crystal, symmetry, functional, remark, result
Rb3Mo2I9, No. 160, r²SCAN+rVV10, -, magnetization M 0.00 μB per atom
RhPb2, No. 70, DFT-r2SCAN, -, magnetization M 0.00 μB per atom
Zr5SnSb3, No. 63, DFT-r2SCAN, -, average volume per atom 22.3 Å³ per atom
LiAgB2O4, No. 4, r²SCAN+rVV10, -, average volume per atom 11.2 Å³ per atom
ScTiFe3Ge, P63mc, DFT-r2SCAN, -, largest atomic magnetic moment 2.34 μB; net magnetization 0.61 T; magnitude of the spin polarisation P at the Fermi energy 53 %
nickel oxide hydroxide, No. 8, r²SCAN+rVV10, the magnetic order is undecided, largest atomic magnetic moment 0.87 μB; net magnetization 0.36 T; magnitude of the spin polarisation P at the Fermi energy 100 %; FM stabilisation energy against the most favourable competing order 4 meV per magnetic atom
Li3Ge, No. 225, DFT-PBE, -, formation energy from the elements -0.34 eV atom⁻¹
Ra2FeMoO6, No. 186, DFT-r2SCAN, -, formation energy from the elements -2.47 eV atom⁻¹
Ta4RhB4, No. 12, DFT-PBE, -, average volume per atom 11.7 Å³ per atom
lithium metavanadate, No. 11, r²SCAN+rVV10, -, formation energy from the elements -2.54 eV atom⁻¹
KLiSi2O5, No. 4, DFT-HSE06, -, calculated Eg (direct) 6.80 eV
TlLaMnO4, No. 129, r²SCAN+rVV10, -, calculated band gap 0.13 eV